Formula & Case & Method & Remark & Arrhenius desorption activation energy of the intact molecule at 250 °C [eV] & Common logarithm of k_des in s⁻¹ for the molecularly adsorbed species leaving intact at 150 °C & Common logarithm of k_des in s⁻¹ for the molecularly adsorbed species leaving intact at 250 °C & Common logarithm of k_des in s⁻¹ for the molecularly adsorbed species leaving intact at 350 °C & Common logarithm of k_des in s⁻¹ for the molecularly adsorbed species leaving intact at 450 °C \\
\hline
a-SiO2 with a surface OH coverage of 4.1 per nm² & (diisopropylamino)silane adsorbed, surface cell area 1.45 nm² & transition-state theory on optB88-vdW//r2SCAN+rVV10 & not checked against measurements; one patch of a glass that a learned potential made; the reference surface relaxed to a lower form; the slab has a lower form & 1.29 & 4.0 & 7.0 & 9.0 & 10.4 \\